Computed values

* zinc-blende muriate of potash: PET-OMAD-S (machine-learned potential) heat of formation -1.9 eV atom⁻¹; vs experiment: KCl (Fm-3m): formation enthalpy = -436.75 kJ/mol (298.15 K)
* Y2NBr3 [Ibam], under 3 GPa pressure: PBEsol direction-averaged hole mass mh (harmonic mean) 0.592 m_0
* A15 Cr3Ge, uniaxial [110] strain of -1%: r2SCAN average volume per atom 12 Å³ per atom
* ordered Hf0.25Zr0.75O2 [P1]: MACE-MPA-0+D3(BJ) (machine-learned potential) (remark: without LO-TO splitting) highest-frequency Γ mode without LO–TO splitting 708 cm-1
* TiSSe, atomically thin sheet: PBEsol WF 5.6 eV
* HfNi2Al2 [Pbcm]: PBE heat of formation -0.6 eV atom⁻¹
* ordered Mg0.2Zn0.8O [C2/m], biaxially strained by -1.5% in the (001) plane, cell otherwise fixed: r2SCAN E_strained − E_unstrained 6.039 meV/atom, mean in-plane normal stress in the tension-positive convention -6.952 GPa
* MgGeZn4O6 [P3m1]: PBE computed lowest direct bandgap 1.013 eV
* HfTi2Ta2N5 [R3m]: RPBE (remark: doubtful: it includes the strain energy of another functional's geometry) heat of formation -1.2 eV atom⁻¹
* niobium monophosphide [Fm-3m]: LDA average volume per atom 16 Å³ per atom
* Sr2HfNbO6 [P4/mmm]: PBE density of states N(E) averaged over approximately EF ± 0.2 eV 0.264 states/eV per atom
* ZrMoSe4 [P-6m2]: rVV10 average volume per atom 24 Å³ per atom